Computed values

Crystal & Space group & System & Theory & Remark & Surface energy [J/m2] \\
\hline
AlOsRu6Ti6 & R-3 & (10-11) surface plane & DFT (r2SCAN) & - & 3.01 \\
Sn3ZrO8 & Pmmm & (361) surface plane & DFT (r2SCAN) & - & 1.65 \\
Mo3N4 & R-3m & (0001) surface plane & r2SCAN+rVV10 & - & 1.98 \\
Pd16Zr6Si7 & R3m & (02-21) surface plane & DFT (r2SCAN) & - & 1.64 \\
Ir6Rh3Ni2W5 & Pm & (101) surface plane, no spin & DFT (r2SCAN) & - & 3.08 \\
MgSnP2 & I-42d & (110) surface & DFT (r2SCAN) & - & 0.80 \\
BiAg2BrClF3 & P-1 & (010) surface plane & DFT (r2SCAN) & perhaps lowered by a distortion & 0.25 \\
AlPdO2 & R-3m & (01-12) surface plane & DFT (r2SCAN) & - & 1.31 \\
CrGaO3 & C2/c & (201) surface plane & r2SCAN+U & - & 1.38 \\
CuPt14Ge & R3m & (01-12) surface plane & DFT (PBEsol) & - & 1.70 \\
PtRbCs & P6_3/mmc & (10-10) surface plane & r2SCAN+rVV10 & perhaps lowered by a distortion & 0.34 \\
SnSrTe2 & Pm & (110) surface plane & DFT (r2SCAN) & - & 0.25 \\